First-principles data

| formula | space group | case | theory | remark | electron effective mass [m_0] | measured |
|---|---|---|---|---|---|---|
| PtP2 | C2/c | - | r²SCAN | doubtful: the gap is so narrow that the bands may be inverted | 0.10 | - |
| Mg$_2$CrSO$_8$ | Amm2, No. 38 | - | GGA-PBEsol | doubtful | 2.68 | - |
| NaSbO$_3$ (sodium antimonate) | R$\bar{3}$, No. 148 | lattice fixed to that of NaBiO$_3$ | GLLB-SC | - | 0.49 | - |
| K$_2$AgTaS$_4$ | Fddd, No. 70 | - | GGA-PBEsol | doubtful | 1.44 | - |
| InI3 | - | sheet | rSCAN | - | 1.29 | - |
| 2H-tungsten diselenide | P6$_3$/mmc, No. 194 | uniaxial strain ε = +2% along [1$\bar{1}$00] | PBE+D3(BJ) | doubtful | 0.48 | - |
| rutile (titanium dioxide) | - | strained +0.75% in shear between [100] and [001] | DFT-LDA | doubtful | 0.77 | unstrained TiO2 (anatase, I41/amd): electron mass = 1 m_e (smallest effective mass, slightly oxygen-deficient) |
| Ca$_2$HfSnO$_6$ | P4/mmm, No. 123 | - | GGA-PBEsol | - | 0.32 | - |
| LaYAl2O6 | Imm2 | - | GGA-PBEsol | - | 0.78 | - |
| W3MoO12 | Pmm2 | +0.75% biaxial strain in the (001) plane | GGA-PBE | doubtful | 0.24 | - |
| FeOCl-type zirconium nitride bromide | - | lattice fixed to that of ZrNI | PBE+D3(BJ) | - | 0.44 | - |
| SnBiInTe4 | - | sheet, +1.5% biaxial strain in its plane | GGA-PBEsol | - | 0.25 | - |
| In3GaTe4 | P3m1 | -3% biaxial strain in the (0001) plane | r²SCAN+D3(BJ) | - | 0.36 | - |
| KSrCO$_3$F | P$\bar{6}$m2, No. 187 | lattice fixed to that of KCaCO$_3$F | GGA-PBE | - | 0.61 | - |
| H4FeMnO4 | P2/m | - | r²SCAN+rVV10 | not the ground state | 0.40 | - |
| ordered Ga$_{0.5}$Al$_{0.5}$As | Cm, No. 8 | (001) in-plane biaxial strain of +2%, no out-of-plane cell relaxation | r²SCAN | - | 0.10 | - |
| Cd$_6$Se$_5$Te | Cm, No. 8 | +1.6% (100) biaxial strain | DFT-LDA | doubtful: the gap is so narrow that the bands may be inverted | 0.04 | - |
| AgSeVO5 | Pbcm | -1.5% biaxial strain in the (100) plane | GGA-PBEsol | doubtful | 0.85 | - |
| Bi$_2$Te$_2$S | - | two-dimensional structure, uniaxial strain of +3.6% parallel to the shortest primitive vector | GGA-PBE | - | 0.09 | - |
| LiAgCl$_2$ | R$\bar{3}$m, No. 166 | uniaxial strain ε = -3% along [0001] | PBE+D3(BJ) | - | 0.38 | - |
| perovskite potassium zinc fluoride | Pm$\bar{3}$m, No. 221 | - | rSCAN | - | 0.46 | - |
| SrAgSH | P4/nmm, No. 129 | lattice fixed to that of SrAgSF | BLYP | - | 0.28 | - |
| ordered K$_{1.5}$Na$_{0.5}$TeO$_3$ | P$\bar{3}$, No. 147 | - | GGA-PBEsol | - | 1.17 | - |
| Li2SbPO6 | R-3 | - | GGA-PBE | - | 0.63 | - |
| ordered Ge$_{0.5}$Si$_{0.5}$P | P3m1, No. 156 | - | GLLB-SC | doubtful | 0.39 | - |
| ordered Sn$_{0.5}$Ge$_{0.5}$Se$_{0.25}$Te$_{0.75}$ | Cm, No. 8 | uniaxial strain ε = -0.8% along [001] | r²SCAN | doubtful | 0.29 | - |
| In$_4$AlGaSe$_3$S$_3$ | Cm, No. 8 | +2% (001) biaxial strain | DFT-LDA | doubtful | 0.23 | - |
| CaCdAsI | Pmm2 | - | WC | - | 0.21 | - |
| Cd2ZnTe3 | Cm | +0.5% uniaxial strain along [001] | BLYP+D3 | - | 0.05 | - |
| GeSi3O8 | P-4 | - | GGA-PBEsol | - | 0.60 | - |
| ordered Cd$_{0.25}$Zn$_{0.75}$Te | Cm, No. 8 | pressure: 12 GPa | PBE+D3(BJ) | - | 0.23 | - |
| ordered GaP$_{0.75}$As$_{0.25}$ | Cm, No. 8 | uniaxial strain ε = +1.5% along [010] | revPBE+D3(BJ) | - | 0.10 | - |